At the r2SCAN+rVV10 level, wurtzite beryllium telluride shows a volume of 22.4 Å^3/atom. According to r2SCAN+rVV10, BaY₂Sc₂Ru₂Sn (space group Cmcm) has a volume of 25.4 Å^3/atom. According to r2SCAN+rVV10, NaLi2Ga2O3(BO3) (space group Cmc21) has a bulk elastic modulus of 96 GPa. At the r2SCAN+rVV10 level, Mg₂Si₅C₅O₄ (space group P3m1) shows a net magnetization of 0.00 Bohr magnetons per atom.